- BeGeP2 (space group I-42d, no. 122): r²SCAN gravimetric heat capacity at constant volume (298 K) 0.546 J/g·K
- Ba2Sr2Y2Cu6O13 (space group Fmm2, no. 42): r²SCAN gravimetric heat capacity at constant volume (298 K) 0.432 J/g·K
- FeGa2(PO4)3 (space group C2, no. 5): r2SCAN+U gravimetric heat capacity at constant volume (298 K) 0.600 J/g·K
- LaMnO4 (space group P21/c, no. 14): r2SCAN+U gravimetric heat capacity at constant volume (298 K) 0.444 J/g·K
- Sr6Te3SeS2 (space group C2/m, no. 12): r2SCAN+rVV10 gravimetric heat capacity at constant volume (298 K) 0.276 J/g·K
- AgSnO(AsO4) (space group C2/c, no. 15): r²SCAN gravimetric heat capacity at constant volume (298 K) 0.397 J/g·K
- chromium(III) sulfate (Cr2(SO4)3) (space group R-3, no. 148): r2SCAN+U gravimetric heat capacity at constant volume (298 K) 0.669 J/g·K
- CaAgScF6 (space group P42nm): r²SCAN gravimetric heat capacity at constant volume (298 K) 0.639 J/g·K
- AgZnPS4 (space group I-4, no. 82): r²SCAN gravimetric heat capacity at constant volume (298 K) 0.458 J/g·K
- AlWO4 (space group C2/m): r2SCAN+U gravimetric heat capacity at constant volume (298 K) 0.372 J/g·K
- Pm2O3 (space group Ia-3): r²SCAN gravimetric heat capacity at constant volume (298 K) 0.308 J/g·K
- NiCo(TeO3)2 (space group C2): r2SCAN+U gravimetric heat capacity at constant volume (298 K) 0.417 J/g·K
- Ca4SiN4 (space group P21/c): r²SCAN gravimetric heat capacity at constant volume (298 K) 0.704 J/g·K
- Ca2NiN2 (space group I4/mmm): r²SCAN gravimetric heat capacity at constant volume (298 K) 0.612 J/g·K
- Gd3CdAlS7 (space group P63, no. 173): r²SCAN gravimetric heat capacity at constant volume (298 K) 0.327 J/g·K
- monoclinic scandium oxyfluoride: r²SCAN gravimetric heat capacity at constant volume (298 K) 0.730 J/g·K
- Mg4B6O12S (space group I-43m, no. 217): r²SCAN gravimetric heat capacity at constant volume (298 K) 0.820 J/g·K
- Ag2AsPS4 (space group P1, no. 1): r2SCAN+rVV10 gravimetric heat capacity at constant volume (298 K) 0.400 J/g·K
- BaNi2S4 (space group P21/m): r²SCAN gravimetric heat capacity at constant volume (298 K) 0.405 J/g·K
- FeSeS (space group Pmn21, no. 31): r²SCAN gravimetric heat capacity at constant volume (298 K) 0.388 J/g·K
- CsSbO(OH)4 (space group P-1, no. 2): r²SCAN gravimetric heat capacity at constant volume (298 K) 0.478 J/g·K
- gallium arsenide (GaAs) (space group P42/mnm, no. 136): r2SCAN+rVV10 gravimetric heat capacity at constant volume (298 K) 0.321 J/g·K
- cesium triborate (CsB3O5) (space group P212121, no. 19): r²SCAN gravimetric heat capacity at constant volume (298 K) 0.498 J/g·K
- CoPtF6 (space group R-3): r2SCAN+U gravimetric heat capacity at constant volume (298 K) 0.441 J/g·K